Computed values

Within LAK on r²SCAN geometries, a Ga atom (bonded to 5 O at 1.81 to 2.05 Å) in amorphous InGaZnO$_{4}$ (defect-free, melt-quenched sample 3) (remark: such values missed their lab check; a learned potential made the glass) is found to have a ⁷¹Ga C_Q of 17.9 MHz.